Simulation summary

Ge-I, complex of substitutional Sn and an interstitial Li atom (Sn_{Ge}–Li_{i}), C_2v configuration in charge state +1, lattice parameters fixed to experiment; r²SCAN; ⟨d(Li–Ge)⟩ (defect Li, 4 neighbors, 64-site cell, 1 k-point): 2.546 angstrom; total spin magnetic moment: 0 μ_B